Simulation summary

According to DFT-r2SCAN, RaNb2O6 [P21/c] has a mean on site force constant (Ra) of 96 N/m, a mean on site force constant (Nb) of 500 N/m and a mean on site force constant (O) of 207 N/m.